compound & method & log10(k$_f$/s⁻¹) at 200 °C & log10(k$_f$/s⁻¹) at 300 °C & log10(k$_f$/s⁻¹) at 400 °C & log10 of the reverse reaction rate per site in s⁻¹ at unit coverages and 300 °C \\
\hline
CH$_3$C(CH$_2$)NC(CH$_3$)NC(CH$_2$)CH$_3$* -> CH$_3$C(CH$_2$)NC(CH$_3$)NC(CH$_2$)CH$_2$* + H* on δ-Ni$_2$Si(100) with Ni termination, in the b < a < c setting & harmonic transition-state theory on RPBE//rev-vdW-DF2 & 3.9 & 5.4 & 6.5 & 8.0 \\